DFT results

Crystal; Symmetry; System; Method; Remark; Result
ScSi; Cmcm; (130) surface plane, outer planes as cut: Si/Si/Sc/Sc at depths of 0.0/1.3/1.7/2.1 Å, axes: 4.0 × 9.9 × 3.7 Å; RPBE//rev-vdW-DF2; not checked against measurements; specific surface energy (at mid-range chemical potentials) 2.23 J m⁻²
slab model of the antipolar orthorhombic Pbca HfO2 (100) surface (free-standing, 6 cation layers); -; indexed on a 10.0 × 5.2 × 5.0 Å cell, with 1 HF taken up on each face per 26 Å² cell; LDA on r2SCAN+rVV10 geometries; not checked against measurements; "specific surface energy (mean of both faces, relative to the crystal and free HF at 0 K) 0.56 J m⁻²; energy with respect to the bulk monoclinic (P21/c) phase and isolated HF at 0 K 181.1 meV per cation; relative energy of the parent bulk polymorph, referenced to bulk monoclinic P21/c 28.9 meV per cation; adsorption energy per HF relative to the bare film (negative if favorable) -2.645 eV"
TiN; Fm-3m; (223) surface plane, unreconstructed, vicinal to N-ended (111), second lowest-energy edge termination in PBEsol at midway chemical potentials, whose least coordinated atom is Ti with 3 neighbours, with 1.3 fewer N atoms per period than the crystal and its terraces would have; r2SCAN+rVV10 on rescaled PBEsol geometries; "not checked against measurements; a single point with large forces left, so relaxing it would change the energy; run without spin, though a magnetic state lies lower"; specific surface energy (chemical potentials midway between the pure elements' limits) 3.35 J m⁻²
unsupported (011) nanosheet comprising 10 cationic layers of m-Hf0.5Zr0.5O2 (P21/c); -; Hf and Zr in alternate planes, bare; r2SCAN on r2SCAN+rVV10 geometries; not checked against measurements; "specific surface energy (mean of both faces) 1.67 J m⁻²; E − E(bulk monoclinic P21/c) 391.1 meV per cation; size of the vacuum-level shift from one face to the other 0.02 eV"
NiAl; Pm-3m; crystal surface cut parallel to the (2 -1 1) plane, unreconstructed, vicinal to Al-ended (100), second lowest-energy edge termination in PBEsol at midway chemical potentials, whose least coordinated atom is Ni with 8 neighbours, with 1 fewer Al atom per period than the crystal and its terraces would have; RPBE on rescaled PBEsol geometries; not checked against measurements; specific surface energy (chemical potentials midway between the pure elements' limits) 1.76 J m⁻²
unsupported (100) nanosheet comprising 6 cationic layers of m-ZrO2 (P21/c); -; with 2 × (O replaced by NH) on each face per 28 Å² cell; one-shot HSE06 on r2SCAN+rVV10 orbitals and geometries; not checked against measurements; "specific surface energy (mean of both faces, relative to the crystal and free NH3 and H2O at 0 K) 2.58 J m⁻²; energy with respect to the bulk monoclinic (P21/c) phase and isolated NH3 and H2O molecules at 0 K 742.8 meV per cation; formation energy per NH replacing one O of the pristine slab, using NH3 and producing H2O (negative if favorable) 0.823 eV"
suspended 6-cation-layer-thick TiO2 membrane cut parallel to the (001) plane of anatase (I41/amd); -; 2×2 cell, with 1 × (O replaced by 2 F) on each face per 57 Å² cell; r2SCAN+rVV10; not checked against measurements; "specific surface energy (mean of both faces, relative to the crystal and free HF and H2O at 0 K) 0.70 J m⁻²; oxygen-to-fluorine substitution energy of the bare film per O replaced by 2 F (reactant HF, byproduct H2O, negative if favorable) -2.330 eV; size of the vacuum-level shift from one face to the other 0.00 eV; shift in bulk-based ionization potential from the bare-slab value (averaged over both surfaces) 0.77 eV"
free-standing (10-11) film of 4 cation layers cut from hexagonal (P-3m1) La2O3; -; indexed on a 3.9 × 3.9 × 6.1 Å cell, bare; LDA on r2SCAN+rVV10 geometries; not checked against measurements; "specific surface energy (mean of both faces) 1.33 J m⁻²; energy relative to the bulk hexagonal (P-3m1) phase 566.1 meV per cation; size of the vacuum-level shift from one face to the other 0.01 eV"